Computed values

We ran vdW-DF-cx on Mg2Pd3Pb (space group C2/m) and found that its density of states within about 0.4 eV of the Fermi level is 0.378 states/eV per atom.
When rhodium incorporated on the iridium sublattice (Rh_Ir) in IrAlF6 (space group R-3) (1 in 4) is calculated with HSE06, the substitution energy is -1.22 eV.
We ran r2SCAN on Ti2Cr2GaS8 (space group Imm2) and found that its lattice constant a is 7.022 Å, its lattice constant b is 7.088 Å and its lattice constant c is 9.857 Å.
We ran LDA on the (10-10) surface of CdSnCl6 (space group R-3) (9.0 Å film) and found that its ionization energy is 7.56 eV.
When Au5Cu (space group Amm2) is calculated with HSE06, the density of states within about 0.2 eV of the Fermi level is 0.249 states/eV per atom.
When a neutral selenium monovacancy (V_Se) in alpha-Bi2SeO5 (32-atom cell, from the pure elements) is calculated with r2SCAN+rVV10 (remark: doubtful: it includes the strain energy of another functional's geometry), the defect formation energy is 6.62 eV.
We ran MACE-MPA-0 (machine-learned potential) on copper(I) antimonide (Cu3Sb) (space group Pm-3m) and found that its volume is 14.9 Å³/atom.
When Ta4GaTe2Se2S4 (space group Imm2) is calculated with PET-MAD-S 1.6 (machine-learned potential) (remark: doubtful: the cell and its end members may not have kept one structure), the energy of mixing from Ta4GaTe4S4 and Ta4GaSe4S4 in the F-43m structure is 8.375 meV/atom.
We ran r2SCAN+rVV10 on a neutral rubidium self-interstitial (Rb_i) in RbNiInCl6 (space group P312) (27-atom cell, from the pure elements) (remark: doubtful: it includes the strain energy of another functional's geometry) and found that its defect formation energy is -1.57 eV.
When palladium incorporated on the copper sublattice (Pd_Cu) in SrAgCu (space group I-4m2) (1 in 10) is calculated with PBEsol, the density of states within about 0.4 eV of the Fermi level is 0.394 states/eV per atom.
We ran MS-PBEl on a (010)-oriented NaO2Br surface (space group P21/c) (17.0 Å film) (remark: doubtful: it includes the strain energy of another functional's geometry) and found that its surface energy is 0.11 J/m2.
We ran r2SCAN on LaSnSe (space group P4/nmm) and found that its volume is 28.6 Å³/atom.
When Mg20NiRh15Bi4 (space group I4mm) is calculated with r2SCAN, the lattice constant a is 6.374 Å and the lattice constant c is 33.16 Å.
We ran HSE06 on Zr3S (space group I-4) (remark: doubtful: it includes the strain energy of another functional's geometry) and found that its energy of formation is -0.88 eV/atom.
We ran HSE06 on a (110)-oriented MoRu3Al2 surface (space group P4/mmm) (4.2 Å film) and found that its density of states within about 0.2 eV of the Fermi level is 0.618 states/eV per atom.
When Sc4FeGa (space group C2/c) is calculated with PBEsol, the energy of formation is -0.31 eV/atom.